Calculated properties

Crystal; Symmetry; System; Method; Remark; Result
ordered Hf₀.₅Zr₀.₅O₂; Pc, no. 7; Ga_Hf-La_Zr complex, polar orthorhombic phase, Hf and Zr in alternate (001) planes, charge -2, atom: O with 1 Hf at 2.03 Å and 2 Zr at 2.11 to 2.12 Å, 2.7 Å from the defect; r2SCAN ΔSCF; such values missed their lab check; "core-level O 1s binding-energy shift (relative to the same site in the perfect crystal) -0.85 eV; core-level O 1s binding-energy shift (relative to the mean over O's sites in the perfect crystal) -0.63 eV; initial-state part of the O 1s shift (relative to the same site in the perfect crystal) -0.83 eV; final-state (screening) part of the O 1s shift (relative to the same site in the perfect crystal) -0.02 eV"
4H-SiC(112̄0)/SiO₂ interface structure; -; "O atom (bonded to 3 Si at 1.79 to 1.84 Å; 0.3 Å from the defect's centre; 1.0 Å into the 4H-SiC from the interface) at a C vacancy (charge +2; 0.8 Å into the 4H-SiC from the interface) in a stack"; r2SCAN ΔSCF on HSE06 geometries; "atoms' shifts narrowly missed their lab check; one small model of the interface; atoms move off their sites; includes this model's interface dipole"; core-level O 1s binding-energy shift (relative to the mean line inside the amorphous SiO2 without the defect) 1.88 eV